Task: estimate the GGA-PBEsol result for Ba1 Fe1 O3 Pb1 in Imm2, orthorhombic (external pressure of 2.5 GPa).
Answer: net magnetic moment 0.48 μB/atom

Q: What does LDA (VWN) give for Ni in Fm-3m?
A: The net magnetic moment is 0.59 μB/atom.
In the lab, Ni (Fm-3m) shows a saturation moment per atom of 0.6 μB (fcc).

Q: What does r²SCAN give for Mn1 O4 Tl5 in Pmn21, orthorhombic?
A: The net magnetic moment is 0.40 μB/atom.

Q: What does GGA-PBEsol give for Co1 O2 Zn1 in P3m1, trigonal (under biaxial strain of -3% in the (0001) plane) (remark: not the ground state)?
A: The net magnetic moment is 0.74 μB/atom.

Q: What does PBE+U give for Co1 Gd2 Ni2 Si6 in P2/m, monoclinic?
A: The net magnetic moment is 0.00 μB/atom.

Task: estimate the HSE result for Nb1 O4 Ti1 in I-4m2, tetragonal.
Answer: net magnetic moment 0.15 μB/atom

Task: estimate the PBE+U result for Gd2NBr3 in P-1.
Answer: net magnetic moment 0.00 μB/atom

Task: estimate the LDA result for CeC3O6H3 in R3m, rhombohedral (under biaxial strain of +2% in the (0001) plane).
Answer: net magnetic moment 0.08 μB/atom

Q: What does LDA give for CdMnTi2O6 in R3 (+1.5% biaxial strain in the (0001) plane)?
A: The net magnetic moment is 0.50 μB/atom.

Task: estimate the LDA result for Nb1 Se4 V1 in P-6m2, hexagonal (+1.6% biaxial (0001) strain at constant perpendicular cell length).
Answer: net magnetic moment 0.14 μB/atom

Task: estimate the RPBE result for Co2 Ni1 Pt1 in P4/mmm, tetragonal.
Answer: net magnetic moment 1.20 μB/atom

Q: What does r²SCAN give for Bi1 Fe2 O6 Ru1 in R3, rhombohedral?
A: The net magnetic moment is 0.10 μB/atom.

Task: estimate the optB86b-vdW result for Nb1 O6 Pb2 Ru1 in P4/mmm, tetragonal.
Answer: net magnetic moment 0.11 μB/atom

Task: estimate the LDA result for B2 TiCu in Pm-3m, cubic.
Answer: net magnetic moment 0.29 μB/atom

Task: estimate the GGA-PBEsol result for Ce1 Ru2 Si2 in I4/mmm, tetragonal (-3% biaxial (100) strain at constant perpendicular cell length).
Answer: net magnetic moment 0.00 μB/atom

Task: estimate the SCAN result for Co in Fm-3m.
Answer: net magnetic moment 1.78 μB/atom
In the lab, it shows a saturation moment per atom of 1.8 μB (fcc).

Task: estimate the PBE+U result for Ba1 Cr3 Ni1 O8 in R-3m, rhombohedral.
Answer: net magnetic moment 0.61 μB/atom

Task: estimate the GGA-PBEsol result for Co3 Ru1 Si4 in R3, rhombohedral (-3% strain applied along the [1-100] axis).
Answer: net magnetic moment 0.10 μB/atom

Task: estimate the GGA-PBE result for vanadium monoselenide in Cmcm, orthorhombic (external pressure of 2 GPa).
Answer: net magnetic moment 0.00 μB/atom

Q: What does GGA-PBE give for HfWTi2O8 in Cmm2?
A: The net magnetic moment is 0.14 μB/atom.

Task: estimate the GGA-PBE result for cubic antiperovskite Mn3InC.
Answer: net magnetic moment 1.20 μB/atom

Q: What does GGA-PBEsol give for SrPbRu2O6 in Pmma (Pmma order with 67% unlike pairs)?
A: The net magnetic moment is 0.34 μB/atom.

Q: What does HSEsol give for vanadium dioxide in P42/mnm, tetragonal (at the lattice parameters of SnO2)?
A: The net magnetic moment is 0.33 μB/atom.

Q: What does r²SCAN give for TiTaO4 in I-4m2?
A: The net magnetic moment is 0.13 μB/atom.

Task: estimate the HSE result for a 2D sheet of Mn2 P1 Sb1 Se6.
Answer: net magnetic moment 0.80 μB/atom

Q: What does r²SCAN give for Co1 Cr1 Cu2 O4 in C2/m, monoclinic?
A: The net magnetic moment is 0.86 μB/atom.

Task: estimate the GGA-PBEsol result for FeVO3 in R3c (-3% biaxial strain in the (0001) plane) (remark: doubtful).
Answer: net magnetic moment 0.26 μB/atom
In experiments on unstrained FeVO3 (phase not stated), the saturation moment per atom is 0.03 μB (4.2 K, at 11 kG, weak net moment, vibrating coil magnetometer).

Q: What does LDA give for Ga3 Hf1 Ni12 in P4/mmm, tetragonal (under biaxial strain of +2% in the (001) plane) (remark: doubtful)?
A: The net magnetic moment is 0.00 μB/atom.

Task: estimate the LAK result for Co1 Cu2 Pt1 in R3m, rhombohedral.
Answer: net magnetic moment 0.54 μB/atom

Task: estimate the revTPSS result for manganese telluride in P63/mmc, hexagonal (external pressure of 4 GPa).
Answer: net magnetic moment 0.88 μB/atom

Task: estimate the AM05+U result for Ba2 Fe1 O6 V1 in Pmm2, orthorhombic.
Answer: net magnetic moment 0.50 μB/atom

Q: What does LDA give for calcium ruthenium trioxide in I4/mcm, tetragonal?
A: The net magnetic moment is 0.19 μB/atom.